{"compound": "hexagonal RbSn2AsBr2", "space_group": "P-6m2", "system": "substitutional Te impurity at the Br site, 1-in-8 replacement", "method": "r²SCAN", "remark": "doubtful: the moment doesn't fit the electron count, so bands are partly filled on this k-mesh", "net magnetic moment of the simulation cell (spin only) [μB]": 0.769, "largest single-site spin moment (m_max) [μB]": 0.079}
{"compound": "monoclinic ordered Al0.5Ga0.5As", "space_group": "Cm", "system": "neutral As vacancy (site 4 of 4), supercell size: 36 atoms", "method": "LDA", "remark": "doubtful", "net magnetic moment of the simulation cell (spin only) [μB]": 0.460, "largest single-site spin moment (m_max) [μB]": 0.048}
{"compound": "GeS", "system": "As substituting for S in a sheet, 1 in 16", "method": "PBEsol", "remark": "doubtful", "net magnetic moment of the simulation cell (spin only) [μB]": 0.494, "largest single-site spin moment (m_max) [μB]": 0.047}
{"compound": "tetragonal ordered Hf0.5Zr0.5SiO4", "space_group": "I-4m2", "system": "substitutional N impurity at the O site (site 1 of 2), N doping level: 4.17%", "method": "PBE", "net magnetic moment of the simulation cell (spin only) [μB]": 1}
{"compound": "monoclinic ordered LiInSe0.5S1.5", "space_group": "C2", "system": "substitutional P impurity at the S site (site 2 of 2), P doping level: 8.33%", "method": "r²SCAN", "net magnetic moment of the simulation cell (spin only) [μB]": 1, "largest single-site spin moment (m_max) [μB]": 0.444}
{"compound": "rutile-type SiO2", "system": "substitutional Sb impurity at the Si site, 1-in-8 replacement", "method": "LAK", "remark": "doubtful: the moment doesn't fit the electron count, so bands are partly filled on this k-mesh", "net magnetic moment of the simulation cell (spin only) [μB]": 0.500, "largest single-site spin moment (m_max) [μB]": 0.169}
{"compound": "orthorhombic tantalum vanadium oxide TaVO5", "space_group": "Pnma", "system": "substitutional Sn impurity at the Ta site, 1-in-4 replacement", "method": "HSE06", "remark": "doubtful", "net magnetic moment of the simulation cell (spin only) [μB]": 0.998}
{"compound": "KLaSiS4", "space_group": "P21/m", "system": "Cl substituting for S (site 3 of 3), 12.5% Cl", "method": "LDA", "remark": "doubtful: the moment doesn't fit the electron count, so bands are partly filled on this k-mesh", "net magnetic moment of the simulation cell (spin only) [μB]": 0.872, "largest single-site spin moment (m_max) [μB]": 0.386}
{"compound": "phenacite-type Ge3N4", "system": "neutral N vacancy (site 2 of 2), supercell size: 28 atoms", "method": "PBE+D3(BJ)", "remark": "doubtful", "net magnetic moment of the simulation cell (spin only) [μB]": 0.384, "largest single-site spin moment (m_max) [μB]": 0.062}
{"compound": "tetragonal ordered Hf0.5Zr0.5O2", "space_group": "I41/a", "system": "neutral Hf vacancy, supercell size: 24 atoms", "method": "PBE", "net magnetic moment of the simulation cell (spin only) [μB]": 4, "largest single-site spin moment (m_max) [μB]": 0.808}
{"compound": "rhombohedral Al5BN6", "space_group": "R3", "system": "substitutional Ge impurity at the B site, 1-in-4 replacement", "method": "mBJ", "net magnetic moment of the simulation cell (spin only) [μB]": 1, "largest single-site spin moment (m_max) [μB]": 0.261}
{"compound": "BN", "system": "substitutional O impurity at the N site in a sheet, 1-in-16 replacement", "method": "PBE", "net magnetic moment of the simulation cell (spin only) [μB]": 1, "largest single-site spin moment (m_max) [μB]": 0.035}
{"compound": "orthorhombic copper aluminum tin oxide CuAlSnO4", "space_group": "Imma", "system": "substitutional N impurity at the O site (2-fold site), N doping level: 4.17%", "method": "PBE", "net magnetic moment of the simulation cell (spin only) [μB]": 1.632, "largest single-site spin moment (m_max) [μB]": 0.259}
{"compound": "rhombohedral LaAlO3", "space_group": "R-3c", "system": "substitutional Zr impurity at the La site, 1-in-8 replacement", "method": "PBEsol", "net magnetic moment of the simulation cell (spin only) [μB]": 1, "largest single-site spin moment (m_max) [μB]": 0.329}
{"compound": "geikielite (MgTiO3)", "space_group": "R-3", "system": "substitutional N impurity at the O site, N doping level: 16.7%", "method": "LDA", "net magnetic moment of the simulation cell (spin only) [μB]": 1, "largest single-site spin moment (m_max) [μB]": 0.526}
{"compound": "tetragonal ZrO2", "system": "neutral interstitial Li atom, supercell size: 24 atoms", "method": "HSE03", "remark": "doubtful", "net magnetic moment of the simulation cell (spin only) [μB]": 1}
{"compound": "rhombohedral ordered Ga1.5Al0.5S3", "space_group": "R3", "system": "substitutional Sn impurity at the Ga site (site 2 of 3), 1-in-9 replacement", "method": "PBE", "remark": "doubtful", "net magnetic moment of the simulation cell (spin only) [μB]": 0.262, "largest single-site spin moment (m_max) [μB]": 0.055}
{"compound": "ilmenite-type LiAsO3", "system": "substitutional N impurity at the O site, 1-in-24 replacement", "method": "PBE+D4", "net magnetic moment of the simulation cell (spin only) [μB]": 1, "largest single-site spin moment (m_max) [μB]": 0.887}
{"compound": "Sc2InAlO6", "space_group": "R3", "system": "neutral In vacancy, 40-atom cell", "method": "LDA", "net magnetic moment of the simulation cell (spin only) [μB]": 2.998, "largest single-site spin moment (m_max) [μB]": 0.450}
{"compound": "trigonal Zn6S5Se", "space_group": "P3m1", "system": "substitutional As impurity at the S site (site 3 of 5), 1-in-20 replacement", "method": "PBE", "remark": "doubtful: the moment doesn't fit the electron count, so bands are partly filled on this k-mesh", "net magnetic moment of the simulation cell (spin only) [μB]": 0.529, "largest single-site spin moment (m_max) [μB]": 0.133}
{"compound": "hexagonal V3As2Se3", "space_group": "P-62m", "system": "substitutional Te impurity at the As site, 1-in-6 replacement", "method": "HSEsol", "remark": "not the ground state", "net magnetic moment of the simulation cell (spin only) [μB]": 13.52, "largest single-site spin moment (m_max) [μB]": 1.609}
{"compound": "zircon-type CaCrO4", "system": "neutral Cr on the Ca site, supercell size: 36 atoms", "method": "PBE", "net magnetic moment of the simulation cell (spin only) [μB]": 4}
{"compound": "Ti2Si3C5", "space_group": "P3m1", "system": "In substituting for Ti (site 2 of 2), 1 in 6", "method": "PBE", "remark": "doubtful: the moment doesn't fit the electron count, so bands are partly filled on this k-mesh", "net magnetic moment of the simulation cell (spin only) [μB]": 0.813, "largest single-site spin moment (m_max) [μB]": 0.038}
{"compound": "rhombohedral ordered Sn0.2Si0.8C", "space_group": "R3m", "system": "neutral Sn vacancy, supercell size: 40 atoms", "method": "PBE", "remark": "doubtful: the moment doesn't fit the electron count, so bands are partly filled on this k-mesh", "net magnetic moment of the simulation cell (spin only) [μB]": 1.127, "largest single-site spin moment (m_max) [μB]": 0.340}